We ran r2SCAN meta-GGA on TiW (space group Cmmm, orthorhombic) (-1.5% strain applied along the [010] axis) and found that its density of electronic states g(E) within roughly 0.2 eV on either side of the Fermi level is 1.307 states/eV per atom, its ⟨v<sub>F</sub>⟩ is 4.139 10⁵ m/s, its total energy per atom referenced to zero strain is 3.134 meV atom⁻¹ and its stress along the uniaxial loading direction (positive for tension) is -3.985 GPa. When InIr (space group Pm-3m, cubic) is calculated with PET-OMat-S (machine-learned potential) (remark: without LO-TO splitting), the highest-frequency Γ mode without LO–TO splitting is 153 cm^-1.